Calculated properties

Si hopping along Si⁰-Si¹⁺-O at a Si(110)/SiO2 interface, model A (entry 9: Si-Si 2.43 Å, Si-O-Si 135°)
functional: hybrid DFT (HSE06)
energy change in the hop: -0.440 eV

As migration along the Si⁰–Si³⁺–O path at the Si(001)/SiO2 interface (model A, entry 5, Si–Si = 2.33 Å, Si–O–Si = 131°)
functional: r2SCAN (CP2K, relaxed, arrangements: 6, force limit: 0.015, spin orbit: False)
energy change in the hop: 2.75 eV

B hopping along Si⁰-Si²⁺-O at a Si(001)/SiO2 interface, model A (entry 28: Si-Si 2.35 Å, Si-O-Si 141°)
functional: hybrid DFT (HSE06)
energy change in the hop: -0.02 eV

elementary O diffusion step along O–Si(IV)–O in non-crystalline SiO2 (sample E, around site 1, 112° and 160° Si–O–Si bridges)
functional: HSE06 (VASP, on relaxed structures, arrangements: 3, cutoff ev: 600, fock grid: Normal, force limit: 0.015)
energy change in the hop: -0.260 eV

S diffusion hop via Si⁰–Si³⁺–O at the SiO2/Si(111) interface (model E, entry 33, d(Si–Si) = 2.43 Å, ∠Si–O–Si = 131°)
functional: HSE06 (VASP, on a learned potential's structure, mesh: 2)
energy change in the hop: 3.89 eV

elementary nitrogen jump along O–Si⁴⁺–O in the amorphous SiO2 network (model A, around site 80, intertetrahedral Si–O–Si angles 138° and 171°)
functional: hybrid DFT (HSE06)
energy change in the hop: 0.250 eV